| compound | theory | remark | result |
|---|---|---|---|
| non-crystalline tantalum lanthanum hafnium oxide (Ta₀.₅₆La₀.₂₅Hf₀.₁₉O₂.₁₅₅) | r2SCAN with HSE06's shift | a learned potential made the glass | computed Tauc gap 4.943 eV; n at 633 nm 2.072 |
| non-crystalline Se-Si-Te (25 at.% Si and 15 at.% Te, balance Se) | r2SCAN with HSE06's shift | a learned potential made the glass; this method failed a lab check: Tauc gap, between like materials | computed Tauc gap 1.684 eV |
| non-crystalline tin silicon zinc oxide (Sn₀.₆₆Si₀.₂₇Zn₀.₀₇O₁.₉₃) | r2SCAN with HSE06's shift | a learned potential made the glass | computed Tauc gap 2.980 eV; n at 633 nm 1.881 |
| amorphous As29Se44Te27 | r2SCAN with HSE06's shift | a learned potential made the glass; this method failed a lab check: Tauc gap, between like materials | computed Tauc gap 1.105 eV |
| non-crystalline silicon boron aluminum oxide (Si₀.₆₈B₀.₂₂Al₀.₁O₁.₈₄) | r2SCAN with HSE06's shift | a learned potential made the glass | computed Tauc gap 7.589 eV; n at 633 nm 1.482 |
| amorphous As23Ag21Ge9Se47 | r2SCAN with HSE06's shift | a learned potential made the glass; this method failed a lab check: Tauc gap, between like materials | computed Tauc gap 0.949 eV |
| amorphous Sb28As13Te59 | r2SCAN with HSE06's shift | a learned potential made the glass; this method failed a lab check: Tauc gap, between like materials | computed Tauc gap 0.732 eV |
| non-crystalline silicon yttrium boron oxide (Si₀.₄₉Y₀.₃B₀.₂₁O₁.₇₄₅) | r2SCAN with HSE06's shift | a learned potential made the glass | computed Tauc gap 6.641 eV; n at 633 nm 1.652 |